Computed values

crystal, symmetry, case, functional, remark, highest zone-center phonon [cm⁻¹]
tetragonal RbLiWO4, #82, -, DFT (LDA), without LO-TO splitting, 961
trigonal Sr2CN2F2, #164, +0.5% uniaxial strain along [1-100], DFT-HSE06, without LO-TO splitting, 2151
monoclinic ordered PtS0.5Se1.5, #8, -, rVV10, without LO-TO splitting, 284
K2Na2TiTe4, C222, +2% biaxial strain in the (100) plane, DFT-PBEsol, without LO-TO splitting, 285
Ba2Ca2Au4As3P, Cm, at 1 GPa, PET-MAD-S 1.6 (machine-learned potential), without LO-TO splitting, 251
monoclinic FrAgF5, #12, -, DFT-r2SCAN, without LO-TO splitting, 603
tetragonal AgSc3As2Se2, #115, -, DFT (LDA), without LO-TO splitting, 285
tetragonal Y3Rh2Ag, #123, +1.5% biaxial strain in the (001) plane, DFT-PBEsol, without LO-TO splitting, 198
cubic MgLaAuGa, #216, -, DFT-HSE06, without LO-TO splitting, 181
rhombohedral ordered HgSe0.75Te0.25, #160, -1.2% biaxial strain in the (11-20) plane, Stillinger-Weber (force field), without LO-TO splitting, 215
tetragonal ZrSnO4, #141, -, PET-MAD-S 1.6 (machine-learned potential), without LO-TO splitting, 855
trigonal ordered In0.75Ga0.25Sb0.5As0.5, #156, -, DFT-r2SCAN, without LO-TO splitting, 239